DFT results

Formula; Space group; Case; Functional; Result; experiment
rhombohedral ScMg₃AlO₆; No. 160; -; evGW0@PBEsol; calculated E_g 5.78 eV; -
orthorhombic CsNO₃ (cesium nitrate); No. 59; (100) biaxial strain, ε = -1%; DFT (PBEsol); "wavenumber of the lowest-lying optical phonon at the Brillouin zone centre (negative if imaginary) 21.45 cm^-1; orientationally averaged electronic relative permittivity ε_r,∞ 2.552; n_avg (long-wavelength limit, mean over directions) 1.597"; unstrained CsNO3 (hexagonal, P31): refractive index 1.55